At the r2SCAN on HSE06 geometries level, a pair made of a silicon dopant on an yttrium site and a silicon dopant on an yttrium site in cubic Y$_{2}$O$_{3}$ (space group Ia$\bar{3}$) (S = 1/2 center of charge +1 and roughly C1 symmetry, on one Y site coordinated by 6 O at 2.28 Å on average and another by 6 O at 2.28 Å on average) (remark: this charge is never the stable one) shows a net spin on all the O atoms of 0.36 electrons, a net spin on all the Si atoms of 0.01 electrons and a net spin on all the Y atoms of 0.63 electrons. According to HSE06 hybrid DFT, a palladium dopant on a zinc site in wurtzite ZnO (space group P6$_{3}$mc) (+2 charge state, spin-1, near-C_3v symmetry) has a net spin on all the O atoms of 1.03 electrons, a net spin on all the Pd atoms of 0.93 electrons and a net spin on all the Zn atoms of 0.04 electrons. At the PBEsol on HSE06 geometries level, a rhodium dopant on a zirconium site in monoclinic ZrO$_{2}$ (space group P2$_{1}$/c) (spin-1/2 center with charge -2 and roughly C1 symmetry) (remark: this charge is never the stable one) shows a net spin on all the O atoms of 0.21 electrons, a net spin on all the Rh atoms of 0.74 electrons and a net spin on all the Zr atoms of 0.04 electrons. At the r2SCAN on HSE06 geometries level, a pair made of a sulfur dopant on an oxygen site and a native oxygen interstitial in α-quartz SiO$_{2}$ (space group P3$_{2}$21) (spin-1/2 center with charge +1 and roughly C1 symmetry) shows a net spin on all the O atoms of 0.34 electrons, a net spin on all the S atoms of 0.66 electrons and a net spin on all the Si atoms of 0.00 electrons. At the HSE06 hybrid DFT level, Te on Si's site next to interstitial O in diamond cubic Si (space group Fd-3m) (charge +1, spin 1/2, about Cs symmetry) (remark: probably depends on the cell's size) shows a net spin on all the O atoms of 0.00 electrons, a net spin on all the Si atoms of 0.98 electrons and a net spin on all the Te atoms of 0.02 electrons. According to HSE06 hybrid DFT, an osmium dopant on a titanium site in antiferrodistortive SrTiO$_{3}$ (spin-1/2 center with charge +3 and roughly C1 symmetry) (remark: some of the distortion may be the host's own) has a net spin on all the O atoms of 0.39 electrons, a net spin on all the Os atoms of 0.59 electrons, a net spin on all the Sr atoms of 0.01 electrons and a net spin on all the Ti atoms of 0.01 electrons. According to PBEsol on HSE06 geometries, a scandium dopant on a tin site in rutile SnO$_{2}$ (q = 0, S = 1/2, approximate Cs symmetry) has a net spin on all the O atoms of 1.04 electrons, a net spin on all the Sc atoms of -0.01 electrons and a net spin on all the Sn atoms of -0.03 electrons.